First-principles data

compound & symmetry & case & theory & remark & result \\
\hline
($\bar{1}$11)-oriented monoclinic HfO$_2$ after surface hydroxylation (2.3 × 10¹⁴ terminal and 2.3 × 10¹⁴ bridging OH groups/cm²) & - & N atom (bonded to 2 C and Ta; one of 5 alike) of intact adsorbed Ta(NMe2)5, adsorbate coverage of 0.76 per nm² & HSE06 ΔSCF on r²SCAN+rVV10 geometries & not checked against measurements; at best metastable, as a reacted form is lower & core-level N 1s binding-energy shift relative to N bonded to 2 C and Ta in gaseous Ta(NMe2)5, a mean over 5 such atoms -0.77 eV \\
non-crystalline In–Ga–Zn oxide with [In]:[Ga]:[Zn] = 2:3:1 & - & H atom (neighbours Ga at 1.54 Å (which has 3 O); nearest O at 2.64 and 2.77 Å) at an O vacancy with one H 2.3 Å away (charge 0; as H on metal; the missing O was bonded to 2 Ga and 1 Zn; the metals nearest to the vacant site are Ga at 1.6 Å, Zn at 2.6 Å, Ga at 2.9 Å, Zn at 3.4 Å and Ga at 3.4 Å) & DFT (r2SCAN) & not checked against measurements; a learned potential made the glass; this form is never the stable one in HSE06 & ¹H Fermi contact hyperfine coupling 36.8 MHz; ¹H hyperfine coupling tensor principal component (smallest in magnitude) 33.1 MHz; intermediate-magnitude principal value of the ¹H hyperfine tensor 34.2 MHz; ¹H HFCC (largest-magnitude principal component) 43.1 MHz \\
hydroxylated (0001) surface of α-Al$_2$O$_3$ at a bridging OH coverage of 15.3 nm⁻² & - & band of the antisymmetric Si-O stretch of O bonded to C and Si (one mode per cell) at the reacting site after the step O-H* + SiPh(OMe)3 → O-SiPh(OMe)2* + MeOH, supercell cross-section 1.4 nm² & r²SCAN+rVV10 & not checked against measurements; the product may have lower forms & infrared intensity per cell for polarization perpendicular to the surface 3.0 km/mol \\
gaseous SiCl3(NH2) & - & name: aminotrichlorosilane & G0W0@ωB97X-D3(BJ)//ωB97X-D3(BJ) & not checked against measurements & BE of occupied level 10 (levels counted from the highest, degeneracies grouped) 25.4 eV; BE of occupied level 11 (levels counted from the highest, degeneracies grouped) 26.4 eV; BE of occupied level 12 (levels counted from the highest, degeneracies grouped) 27.8 eV \\
amorphous Ga$_2$O$_3$ (a-Ga$_2$O$_3$) & - & O atom (bonded to 3 Ga; 3.32 Å from the defect) at an O vacancy (charge 0; the missing O was bonded to 3 Ga; nearest metals Ga at 1.4 Å, Ga at 1.7 Å, Ga at 2.3 Å, Ga at 3.3 Å and Ga at 3.4 Å) & HSE06 on r²SCAN geometries & such values missed their lab check; a learned potential made the glass; includes a lasting rearrangement of the glass & C_Q(¹⁷O) 5.70 MHz \\
gas-phase reaction CoCl$_2$ + H$_2$O$_2$ → Co(OOH)Cl + HCl & - & - & ωB97M-V//ωB97X-D3(BJ) & this method missed its lab check on transition metals' reaction enthalpies & enthalpy of reaction at 298 K 49.7 kJ mol⁻¹; reaction Gibbs energy Δ$_r$G at 100 °C and 1 bar 47.0 kJ mol⁻¹; reaction Gibbs energy Δ$_r$G at 200 °C and 1 bar 46.1 kJ mol⁻¹; reaction Gibbs energy Δ$_r$G at 300 °C and 1 bar 45.0 kJ mol⁻¹; reaction Gibbs energy Δ$_r$G at 400 °C and 1 bar 43.8 kJ mol⁻¹ \\
4H-carborundum & - & P$_{\mathrm{Si}}$-C$_{\mathrm{i}}$ associate, minimum-energy configuration at every charge state & DD-r²SCAN & the spin is unsure; not checked against measurements & relaxation volume in charge state +1 with the Fermi level at the valence band maximum 10.6 Å³; relaxation volume at charge +1, Fermi level at the bottom of the conduction band 11.1 Å³; change in formation energy per unit tensile biaxial strain in the (001) plane for charge state +1 with the Fermi level at the valence band maximum -288 meV/%; dE_f/dε for uniaxial stress ∥ [100] (ε > 0 in tension, q = +1, E$_F$ = E$_{VBM}$, min. over orientations) -159 meV/%; max ∂E$_{form}$/∂ε for [100] uniaxial stress, tension positive, maximum taken over orientations, charge state q = +1, ε$_F$ = VBM -26 meV/% \\
bare C54-TiSi2(001) & - & O atom (bonded to S, and to Si and Ti of the surface) of intact adsorbed SO2, coverage 0.64 per nm² & r²SCAN ΔSCF on r²SCAN+rVV10 geometries & not checked against measurements; the thin slab distorts; the surface is metastable, as it has a lower form; at best metastable, as a reacted form is lower & O 1s BE shift (after adding the work function of the surface without adsorbates, reference: O attached to S in SO$_2$ vapor) -4.07 eV; O 1s BE shift, initial-state part (adsorbate-free surface WF added, reference: O bonded to S in gas-phase SO$_2$) -0.32 eV; O 1s BE shift due to final-state effects, referenced to O bound to S in SO$_2$ vapor (WF of the adsorbate-free surface added to the BE) -3.75 eV \\
cyclo[CH2CH2CH2CH2CH] adsorbed on Al-terminated Ni2Al3(10-11) & - & - & optB88-vdW//rev-vdW-DF2 & the same calculation in rev-vdW-DF2 missed its lab check & formation energy w.r.t. CH$_4$(g) + H$_2$(g) 2.93 eV \\
amorphous Ta$_2$O$_5$ surface with an OH density of 4.7 nm⁻² & - & reaction O-H* + O-AlEt2* → (O)2AlEt* + C2H6 (later ligand exchange; following O-H* + AlEt3 → O-AlEt2* + C2H6; the grafted Al is bonded to one O and one OH of the surface), periodic surface cell, 1.27 nm² & rev-vdW-DF2//r²SCAN+rVV10 & r2SCAN+rVV10 missed its lab check on barriers; one patch of a glass that a learned potential made & E$_a$ 0.96 eV; reverse barrier from the adsorbed products 1.63 eV \\
reactant complex of the gas-phase protolysis MoO2(acac)2 + N2H4 → MoO2(NH2NH)(acac) + Hacac & - & singlet; Hacac: acetylacetone (enol), acac: acetylacetonate & PW6B95-D3(BJ)//ωB97X-D3(BJ) & not checked against measurements & H$_{rel}$ (298 K, separated reactants as zero) -32.5 kJ mol⁻¹ \\
amorphous In-Zn oxide (In:Zn = 2:1) & - & O atom (neighbours Zn at 1.91 Å (which has 5 O), Zn at 1.96 Å (4 O), In at 2.12 Å (5 O); 2.52 Å from the defect) at interstitial H (charge -1; as H on metal; nearest metals Zn at 1.8 Å, In at 1.9 Å, Zn at 2.3 Å, Zn at 2.9 Å and In at 3.5 Å) & DFT (r2SCAN) & not checked against measurements; a learned potential made the glass; usually not the lowest form at this charge; without the cell's charged background, about 0.2 eV higher per unit of positive charge; with the core hole its sign may differ & initial-state chemical shift of the O 1s binding energy from its mean in the defect-free film -0.35 eV; initial-state ΔBE(O 1s) vs. the same atom without the defect -0.61 eV \\
zinc-blende Si$_{0.5}$Ge$_{0.5}$ & F$\bar{4}$3m, cubic & Sb$_{\mathrm{Si}}$-O$_{\mathrm{i}}$ associate, an ordered alloy, charge -1, Cs symmetry, atom: the defect's O, with 2 Si as neighbours & DFT (r2SCAN) & - & highest local vibrational mode (LVM) frequency with only this atom allowed to move 584 1/cm; Einstein wavenumber along the intermediate principal axis (all other atoms fixed) 446 1/cm; Einstein-oscillator wavenumber ν̃_E for one atom vibrating along its axis of smallest force constant in an otherwise rigid lattice 249 1/cm \\
aqueous Si-O scission with H$_2$F$_3$⁻ as the etching species (Si(OSiH$_3$)(OH)$_2$-OH cluster for SiO$_2$) & - & 3 extra explicit H2O, [etchant] = 1 M, associative pathway & r²SCAN-D4/SMD//B3LYP-D4 & this method missed its lab check; the change with temperature is unreliable & per-bond log10 TST rate (rate in s⁻¹) for 1 M etchant at T = 80 °C 4.6 \\
dimerized Si(100) (2×1) with a monolayer of H, one on each dimer atom & - & N atom (in C5H12CuNO; bonded to 3 C and Cu) of the adsorbed product of the step Si-H* + Cu(dmap)2 → Si-Cu(dmap)* + Hdmap (dmap = 1-dimethylamino-2-propoxo), adsorbate coverage of 0.85 per nm² & PBEsol ΔSCF on r²SCAN+rVV10 geometries & its lab check passed, but had no case like this; the product may have lower forms & N 1s core ionization energy (relative to the vacuum level of the surface with no adsorbate, calibrated using one experimental peak) 404.82 eV \\
a shorted capacitor of tetragonal (P4mm) BaTiO3 (001) between VN(001) electrodes & - & 16 cation planes thick, ending in TiO2 below and BaO above, rock-salt VN strained to fit the film, abrupt single-domain model, polarized away from the top interface & PBEsol with a finer k-mesh on r²SCAN+rVV10 geometries & the same calculation in HSE06 missed its lab check; carriers spilled into the film in r2SCAN+rVV10, so barriers and fields reflect a pinned band edge, not the interface & n-type Schottky barrier with polarisation pointing away from the interface -0.41 eV; electron Schottky barrier height with polarization pointing toward the interface -0.04 eV; Schottky barrier for holes Φ$_{Bp}$ (P away from the contact) 2.24 eV; hole injection barrier at the electrode to which the polarization points 1.87 eV \\
gas-phase reaction RhCl(CO)$_2$ + CH$_3$SH → Rh(CH$_3$S)(CO)$_2$ + HCl & - & - & PW6B95-D3(BJ)//ωB97X-D3(BJ) & the same calculation in ωB97M-V missed its lab check on transition metals' reaction enthalpies & enthalpy of reaction at 298 K 2.6 kJ mol⁻¹ \\
In_Hf defect near the interface between amorphous HfO$_2$ and the amorphous InGa$_3$Zn$_2$O$_8$ beneath it & - & interface 2, depth 1.4 Å into a-HfO$_2$, 6 oxygen neighbors & hybrid DFT (HSE06) & one site in one model; a metastable level; involves a charge at which the stack's own anions bond to each other; not converged with the cell's size; this method missed its lab check; includes rebonding & offset ΔQ of the potential energy minima in the configuration coordinate diagram, +1/0 5.4 amu^½ Å \\
gas-phase dissociative ionization e⁻ + PdF(acac) → Pd(acac) + F⁺ + 2 e⁻ & - & acac: acetylacetonato & r²SCAN-D4//ωB97X-D3(BJ) & not checked against measurements & thermochemical threshold at 0 K 21.35 eV \\
free-standing (101) slab of tetragonal (P42/nmc) ZrO$_2$ with 6 cation layers & - & indexed with a = 3.6 Å, b = 3.6 Å, c = 5.2 Å, no adsorbates, In-doped in the first cation layer, 2 In on Zr sites and 1 O vacancy per 45 Å² cell & r²SCAN+rVV10 & not checked against measurements & mean Δ bond vector, doped vs undoped, in cation layer 1 from the dopant-side face 0.53 Å; mean Δ bond vector, doped vs undoped, in cation layer 2 from the dopant-side face 0.26 Å; mean Δ bond vector, doped vs undoped, in cation layer 3 from the dopant-side face 0.08 Å; mean Δ bond vector, doped vs undoped, in cation layer 4 from the dopant-side face 0.02 Å; mean Δ bond vector, doped vs undoped, in cation layer 5 from the dopant-side face 0.01 Å; mean Δ bond vector, doped vs undoped, in cation layer 6 from the dopant-side face 0.01 Å \\
amorphous In-Ga-Zn oxide (In:Ga:Zn = 1:3:6) & - & O atom (bonded to 1 In and 2 Ga; 3.25 Å from the defect) at an O vacancy (charge 0; the missing O was bonded to 1 In, 1 Ga and 2 Zn; nearest metals Zn at 1.6 Å, Zn at 1.7 Å, In at 2.2 Å, Ga at 2.4 Å and Zn at 2.8 Å) & DFT (r2SCAN) & such values missed their lab check; a learned potential made the glass & C_Q(¹⁷O) 4.99 MHz; electric-field-gradient (EFG) asymmetry η 0.42 \\
gas-phase oxidative addition Ir(MeCp) + H2S → IrH(MeCp)(SH) & - & - & transition-state theory with Eckart tunneling on ωB97M-V//ωB97X-D3(BJ) & this method missed its lab check on rates; in ωB97M-V at 300 °C it's limited by collisions, so only an upper bound; needs a change of spin, so may be far slower; overstated, as the saddle lies below the reactants; may be far slower at low pressure; strong spin-orbit coupling is left out & log₁₀ k$_∞$ at 100 °C (triplet PES, k$_∞$ in cm³ molec⁻¹ s⁻¹) -9.4; log₁₀ k$_∞$ at 200 °C (triplet PES, k$_∞$ in cm³ molec⁻¹ s⁻¹) -9.3; log₁₀ k$_∞$ at 300 °C (triplet PES, k$_∞$ in cm³ molec⁻¹ s⁻¹) -9.3; log₁₀ k$_∞$ at 400 °C (triplet PES, k$_∞$ in cm³ molec⁻¹ s⁻¹) -9.3 \\
gaseous Ta(OH)2I3 & - & - & ωB97X-D3(BJ) & - & dipole moment μ 0.47 D \\
Al substituting for Ga near the pseudomorphic Al$_{0.25}$Ga$_{0.75}$N/GaN(0001) interface & - & 4.2 Å into GaN from interface 2, N-face GaN (000$\bar{1}$) / Al$_{0.25}$Ga$_{0.75}$N, 4-fold N coordination & hybrid DFT (HSE06) & one site in one model; shallow levels aren't counted & stable charge state for E$_F$ from E$_V$ to E$_C$ in GaN 0.00 e \\